According to HSE06 ΔSCF on r²SCAN geometries, an O atom (neighbours Ga at 2.03 Å (which has 5 O), In at 2.08 Å (5 O), In at 2.11 Å (6 O), Ga at 2.12 Å (6 O)) in amorphous In-Ga oxide (In:Ga = 1:2) (defect-free, quenched sample 2) (remark: not checked against measurements; a learned potential made the glass) has an O 1s BE shift vs. mean O BE of the defect-free film of -0.60 eV.
According to DFT-HSE06, Zn-Mo co-doped wurtzite AlN with 25% Zn and 8.33% Mo on the cation sites (fully relaxed, single Al32Zn12Mo4N48 SQS) (remark: not checked against measurements) has an a of 3.178 Å and a lattice constant c of 5.078 Å.
According to r²SCAN on r²SCAN+rVV10 geometries, a C atom (bonded to 3 H and Al; one of 2 alike) of intact adsorbed AlHMe2 on hydroxylated α-Al2O3 (0001) facet with bridge-bonded OH at a surface concentration of 15.3/nm² (coverage = 0.73/nm2) has a C Bader charge (ground state) of -0.70 e, an atoms-in-molecules (AIM) charge on C with the core vacancy present and its charge counted of -1.35 e, an extra electrons in the adsorbate's Bader volumes with the core hole relative to the ground state (overestimate of charge transfer) of 0.09 and a range (max − min) of C 1s shifts over like atoms in the initial-state approximation of 0.19 eV.
According to transition-state theory on optB88-vdW//r²SCAN+rVV10, the reaction HfCl4 → HfCl3* + Cl* on hydroxylated m-HfO2(-111) (2.3 terminal OH/nm², 2.3 bridging OH/nm²) (A = 1.31 nm², P = 10 Pa) (remark: r2SCAN+rVV10 missed its lab check on sticking probabilities; a higher saddle may lie on the way; other bonds change too; the product can fall back, so it assumes a further step that takes 1 s) has a log10 of the net rate per site in s⁻¹ at 150 °C, ignoring competing reactions of -1.5, a log10 of the net rate per site in s⁻¹ at 250 °C, ignoring competing reactions of -1.3, a log10 of the net rate per site in s⁻¹ at 350 °C, ignoring competing reactions of -1.2 and a log10 of the net rate per site in s⁻¹ at 450 °C, ignoring competing reactions of -1.1.
At the B2GP-PLYP-D3(BJ)//ωB97X-D3(BJ) level, the gas-phase dissociative electron attachment e⁻ + SiH2F(NsBu2) → SiH2(NsBu2)⁻ + F (remark: not checked against measurements) shows a thermodynamic threshold energy at 0 K of 5.58 eV.
At the scalar-relativistic r²SCAN level, an isolated Se⁰–Ta⁰ atom pair (lowest-energy electronic state found) shows an ε_HOMO(R = 0.8 Å) of -3.87 eV, an ε_HOMO(R = 0.9 Å) of -4.05 eV, an ε_HOMO(R = 1 Å) of -3.97 eV, an ε_HOMO(R = 1.1 Å) of -4.19 eV, an ε_HOMO(R = 1.2 Å) of -3.98 eV and an ε_HOMO(R = 1.3 Å) of -4.09 eV.
At the rev-vdW-DF2 level, the band of the Si-H stretch of SiH bonded to Ge and two Si (one mode per cell) at the reacting site after the step H* + H* → H2(g) (with one atom from each of two neighbouring top atoms that aren't dimerised (SiH-H and GeH-H); each site atom also has an outer H) on Si(001)(2×1)-H (slab model with a cell area of 2.4 nm²) (remark: not checked against measurements; the product may have lower forms) shows an infrared intensity per cell for polarization perpendicular to the surface of 18 km/mol.
According to r²SCAN ΔSCF on HSE06 geometries, a Hf atom (bonded to 7 O at 2.02 to 2.60 Å; 4.9 Å into the amorphous HfO2 from the interface) in a stack of amorphous HfO2 on amorphous Al2O3 (remark: atoms' shifts narrowly missed their lab check; one small model of the interface; the frozen core made Hf's shifts 21% too large in test molecules) has a Hf 4f core-level shift with respect to the mean binding energy in the a-HfO2 interior of -0.20 eV.
At the r²SCAN+rVV10 level, RuO4 adsorbed on a full inhibitor layer of trichloro(propyl)silane (bound by Si(nPr)Cl3 + H* → SiC3H7Cl2* + HCl; 2.6 per nm²) on amorphous Si3N4 with surface densities of 4.3 NH2 and 4.3 NH per nm² (1.16 nm² periodic slab model) (remark: not checked against measurements; one patch of a glass that a learned potential made; the slab has a lower form) shows a molecular adsorption energy (negative if bound) of -0.45 eV.
At the DFT-PBEsol level, N atoms dispersed at random in the lattice interstices of CoSi (P213) (3.1 for every 100 atomic sites of the perfect crystal) shows a smallest nearest-neighbour separation between nitrogen atoms of 2.82 Å, a minimum interatomic distance r_min for N-Co pairs of 1.81 Å, a minimum interatomic distance r_min for N-Si pairs of 1.69 Å, a smallest nearest-neighbour separation between cobalt atoms of 2.47 Å, a minimum interatomic distance r_min for Co-Si pairs of 2.15 Å and a smallest nearest-neighbour separation between silicon atoms of 2.37 Å.
At the DFT-PBEsol level, Ru substituting for Al at the coincidence interface of RuAl(110) with Ti(0001) (one antisite atom per 1.26 nm², matched at 10:18 surface cells, rotated by 5.3°, Ti strained by -2.2% and -4.2%) (remark: the same calculation in r2SCAN missed its lab check; an idealized interface, with no sites tried inside the Ti; a lower structure may exist; a lower, rearranged form isn't counted; the conductor would break within itself first) shows a change in work of separation per antisite atom (Rice–Wang), antisite on the Ti fracture surface, negative for embrittlement of 1.74 eV.
At the DFT-HSE06 level, polar o-Hf0.5Zr0.5O2 with 12.5% of the cations replaced by Er and 3.12% of the O sites left vacant as compensation (fully relaxed, single Hf14Zr14Er4O62 SQS) (remark: not checked against measurements) shows a direction-averaged optical permittivity of 4.41.
According to rev-vdW-DF2, AlClF2_ad → AlF2_ad + Cl_ad on Al-terminated γ-TiAl (110) (remark: this method puts whole depositions too far uphill) has a ΔEr (each adsorbed species calculated separately) of 0.43 eV.
At the PBE0-D3(BJ) level, the gas-phase reaction BH2(NEtMe) → BH2(NHMe) + C2H4 shows an absolute wavenumber of the transition state's imaginary normal mode of 2197 cm⁻¹, an interatomic distance between carbon and hydrogen in the transition state, for the bond that breaks of 1.424 Å, an interatomic distance between nitrogen and carbon in the transition state, for the bond that breaks of 1.994 Å and a dTS(N-H), forming bond of 1.349 Å.
According to ωB97X-D3(BJ), gaseous WOF4(AsH3)⁻ (doublet, anion of: (arsine)tetrafluorooxotungsten) has a smallest fluorine–tungsten–fluorine angle of 86 degrees, a maximum bond angle θ(F-W-F) of 149 degrees, a narrowest F–W–O angle of 105 degrees and a maximum F–W–O valence angle of 106 degrees.
According to ωB97M-V/SMD//B3LYP-D4 with no outer waters and a literature proton hydration energy, the aqueous half-reaction [TiO(H2O)5]²⁺ + e⁻ ⇌ [Ti(OH)2(H2O)4]⁺ (remark: this method missed its lab check; the method's mean absolute error on like measurements is 0.49 V) has a standard reduction potential vs. SHE of 0.24 V.